DFT results

At the r2SCAN on HSE06 geometries level, a Be_C-V_C pair in C (Fd3̄m) (charge -3, spin 1/2, about Cs symmetry, nucleus: C with 3 C at 1.49 to 1.52 Å, with the most spin, mean of 2 alike) shows an atomic spin population (Voronoi partitioning) of 0.334 electrons.